Computed values

compound	space group	system	theory	electronic density of states near the Fermi level (within about 0.4 eV) [states/eV per atom]
CoSn2	I4/mcm	Nb substituting for Sn, 25% Nb	LDA	0.742